DFT results

Task: estimate the r2SCAN+rVV10 result for the etch step *NH + HF(g) → F (on 1 Ga) + *NH-H (HF splitting its H-F bond) on F/H-terminated GaN(10-10) (one F per surface Ga, one H per surface N) (0.99 nm² surface cell) (remark: charges from the smooth valence density).
Answer: total Bader charge of the atoms that came from the gas (at the transition state) -0.12 e and total Bader charge of the atoms that came from the gas (with the products adsorbed) -0.19 e

Q: What does LDA on r2SCAN+rVV10 geometries give for a shorted capacitor of wurtzite Al0.67Sc0.33N (0001) between Pt(111) electrodes (8 cation planes thick, ordered alloy with zigzag chains of the rarer cation, fcc Pt strained to fit the film, abrupt single-domain model, with 1/3 N removed for each outermost cation at its top interface, polarized away from the top interface) (remark: not checked against measurements; includes any change in the interface's reconstruction)?
A: The energy change from the stoichiometric interface (relative to N2 at 0 K, uncorrected) is 1.43 eV per N removed.

Q: What does HSE06+D3(BJ)//r2SCAN+rVV10 give for Rh_2 cluster on α-cristobalite SiO2(101) with 4.9 single silanols per nm² (most favorable adsorption geometry found, cluster unreacted with the surface) (remark: the same calculation in r2SCAN+rVV10 missed its lab check; may include a change of the surface itself; rests on an intact structure that is metastable against reacting with the surface)?
A: The binding energy per atom against isolated adatoms (positive if bound) is 0.51 eV and the energy to detach one atom as an isolated adatom is 1.03 eV.

Task: estimate the PBE0-D3(BJ) result for the gas-phase reaction Sb(CF3)Cl2 → SbCl2 + CF3.
Answer: Sb-C distance to the leaving ligand in the reactant 2.233 Å, total Wiberg-Mayer bond order to the leaving ligand 0.79, relaxed force constant of the bond that breaks 178 N/m, Bader charge on the leaving ligand in the reactant -0.41 e and electronic dissociation energy to unrelaxed fragments 224 kJ/mol

Q: What does PBEsol on rescaled r2SCAN geometries give for a free-standing 0.45 nm thick (112) film of As1 Ta1 (I41md, tetragonal) ([11-1] transport at 300 K, 4 atomic planes, top and bottom surfaces differ, upper one terminated by Ta) (remark: not checked against measurements)?
A: The ballistic conductance per width (Fermi level shifted by -0.2 eV) is 3.18 G₀/nm, the ballistic conductance per width (Fermi level shifted by -0.1 eV) is 1.34 G₀/nm, the ballistic conductance per width (Fermi level shifted by +0.1 eV) is 1.26 G₀/nm and the ballistic conductance per width (Fermi level shifted by +0.2 eV) is 2.33 G₀/nm.

Q: What does ωB97M-V//PBE0-D3(BJ) give for the gas-phase reaction Sn(tBu)(NMe2)3 → SnH(NMe2)3 + Me2C=CH2 (remark: not checked against measurements)?
A: The activation enthalpy at 298 K (one step) is 306.7 kJ/mol, the Gibbs energy of activation at 298 K and 1 bar (one step) is 307 kJ/mol, the Gibbs energy of activation at 500 K and 1 bar (one step) is 307 kJ/mol and the Gibbs energy of activation at 700 K and 1 bar (one step) is 306 kJ/mol.

Task: estimate the HSE06 on r2SCAN geometries result for an O atom (of a hydroxyl; neighbours In at 2.06 Å (which has 6 O), In at 2.17 Å (6 O); H at 0.985 Å; 0.98 Å from the defect) at interstitial H (charge -1; as a hydroxyl; nearest metals In at 2.5 Å, In at 2.6 Å, In at 2.6 Å, Ga at 2.9 Å and In at 3.0 Å) in In-Ga-Zn oxide (amorphous, 1:2:1 metal atomic ratio) (remark: such values missed their lab check; a learned potential made the glass; it may ionize in a larger cell; metals trap two of the electrons, and in HSE06 such forms are almost never as stable as charge +1; includes a lasting rearrangement of the glass; the sign means little, as η is near 1).
Answer: quadrupole coupling C_Q of ¹⁷O 5.92 MHz and field-gradient asymmetry η 0.82

Task: estimate the DFT-r2SCAN result for F at the coincidence interface of Rh(111) with bcc Ta(110) (most stable site, one solute atom per 0.75 nm², matched at 6:5 surface cells, rotated by 19.5°, Ta strained by -0.4% and -2.4%) (remark: an idealized interface, with no sites tried inside the Ta).
Answer: shortest F-Ta distance from the solute 2.06 Å, Bader charge of the F solute -0.87 e and Voronoi volume of the F solute 12.0 Å³

Q: What does r2SCAN on r2SCAN+rVV10 geometries give for a C atom (bonded to 3 C and Ru; C-C 1.41 to 1.50 Å, C-Ru 2.20 Å; one of 2 alike) of intact adsorbed (2,4-dimethylpentadienyl)(ethylcyclopentadienyl)ruthenium on adsorbate-free Mo (110) facet (adsorption density 0.89 nm⁻²) (remark: partly dissociated, with a bond stretched by over 18%)?
A: The Bader charge of C (ground state) is -0.09 e, the Bader charge of C (with the core hole, counting its charge) is -1.18 e, the adsorbate's gain of Bader electrons with the core hole (which overstates the charge transfer) is 0.88 and the range of the initial-state C 1s shifts over the like atoms (highest less lowest) is 0.07 eV.

Task: estimate the DFT-r2SCAN result for hydrogen interstitial defect in amorphous In-Ga-Zn oxide of metal composition In:Ga:Zn = 5:1:3 (q = +1, hydroxyl site: O coordinated by In (2.21 Å), In (2.25 Å), In (2.37 Å), next O 1.63 Å away from H) (remark: a learned potential made the glass; this method's wavenumbers just missed their lab check).
Answer: harmonic O-H stretch wavenumber 3003 cm-1, O-H bond length 1.000 Å and Bader charge of H 0.61 e

Q: What does DFT-r2SCAN give for an O vacancy holding one H in amorphous In-Ga-Zn oxide (In:Ga:Zn = 10:1:1) (charge 0, with H bonded to In at 1.98 Å, In at 2.00 Å, and 2.58 Å from the nearest O) (remark: a learned potential made the glass)?
A: The Bader charge of H is -0.41 e.

Task: estimate the rev-vdW-DF2 result for Ni(CH3CH(CH3)NCHCNCH(CH3)CH3)(iPr-dad) adsorbed on Si-terminated NiSi2(111) (iPr-dad: 1,4-diisopropyl-1,4-diazabutadiene).
Answer: shortest bond from adsorbate Ni to surface Si 2.16 Å, shortest bond from adsorbate Ni to surface Ni 2.64 Å, shortest bond from adsorbate N to surface Si 1.76 Å, shortest bond from adsorbate C to surface Si 1.95 Å, shortest bond from adsorbate C to surface Ni 2.12 Å and longest C-C bond length within the adsorbate 1.53 Å